YSnTe3 (C2/m) | r²SCAN+rVV10 | ε1 at 633 nm 18 | imaginary dielectric function ε2(633 nm) 13
Sc2BaSi3O10 (P2_1/m, monoclinic) | r²SCAN | electron m* at 3° relative to the a axis 10 mₑ | me*[010] 17 mₑ | me* (3° from c*) 48 mₑ
PtPd2Ca5 (I4/mcm, tetragonal) | r²SCAN | lightness in the CIE L*a*b* color space 78 | CIELAB a* (+ red, − green) 4 | CIE b* 11 | C* 12
Cs2KNp3O12 (R-3m) | r²SCAN | Cs-site Vzz -1.60 ×10²¹ V/m² | η of the EFG at Cs 0.00 | absolute value of the nuclear quadrupole coupling constant of cesium 0.133 MHz | highest zero-field quadrupole resonance frequency of the Cs nuclei 0.028 MHz | K-site Vzz 1.11 ×10²¹ V/m² | η of the EFG at K 0.00
Cu6Si (R-3m, rhombohedral) | r²SCAN | mean Bader charge on copper atoms -0.01 e | mean Bader charge on silicon atoms 0.07 e
C15H16O4S (P-1) | HSE | theoretical direct gap Eg^dir 4.05 eV | theoretical band gap with SOC 4.05 eV
KNa3U2Se6 (C2/m) | r²SCAN+rVV10 shifted to the HSE06 gap | long-wavelength index of refraction 2.25 | optical dielectric constant 5.07 | refractive index at a wavelength of 589 nm 2.39 | birefringence in the long-wavelength limit 0.188 | refractive-index anisotropy at 589 nm 0.299 | absorption threshold for vertical transitions at α = 1 μm⁻¹ 2.45 eV
C12H8Cl2N2O2Os (Pc, monoclinic) | r²SCAN+rVV10 shifted to the HSE06 gap | absorption threshold for vertical transitions at α = 1 μm⁻¹ 3.07 eV | theoretical absorption onset energy minus bandgap 0.05 eV | absorption threshold for vertical transitions at α = 10 μm⁻¹ 3.28 eV | 589 nm absorption coefficient due to k-conserving transitions 0.00 per μm | η_max of an ideal 0.5 μm thick solar cell (direct transitions only) 2.8 %
BiLaSrBaO6 (P-1, triclinic) | r²SCAN | elastic tensor component C45 -3.4 GPa | elastic tensor component C46 -5.0 GPa | elastic tensor component C56 1.3 GPa
Sr4GeSb (C2/c, monoclinic) | r²SCAN | total spin magnetic moment with spin-orbit coupling 0.39 μB per formula unit
Al2Sc2Y (P4/mbm, tetragonal) | r²SCAN | total magnetic moment per atom 0.00 μ_B/atom
CoZr4Ge3 (Pm, monoclinic) | r²SCAN | elastic tensor component C44 113 GPa | elastic tensor component C55 76.8 GPa | elastic tensor component C66 63.2 GPa | elastic tensor component C15 -5.9 GPa | elastic tensor component C25 7.9 GPa | elastic tensor component C35 6.5 GPa
IrMn4Nb (F-43m, cubic) | r²SCAN | unscreened free-carrier plasma energy ħω_p 2.07 eV | lowest bulk plasmon energy 10.94 eV | αs (opaque sample) 39 % | luminous transmittance T_lum for a 10 nm thin film 15 % | average interband contribution to Im(ε) in the 800–2500 nm range 47
Ti3Zr3SiAs2 (P-62m, hexagonal) | r²SCAN | Zr-site Vzz -6.96 ×10²¹ V/m² | η of the EFG at Zr 0.12 | absolute value of the nuclear quadrupole coupling constant of zirconium 29.6 MHz | highest zero-field quadrupole resonance frequency of the Zr nuclei 8.86 MHz | Ti-site Vzz 0.59 ×10²¹ V/m² | η of the EFG at Ti 0.63
AlZn2AuSr (Imm2, orthorhombic) | r²SCAN | energy width ΔE of the hyperbolic window 0.00 eV | average interband contribution to Im(ε) in the 800–2500 nm range 30
Ba2Mn(OH)6 (P21/c) | r²SCAN+U | bulk modulus B0 44 GPa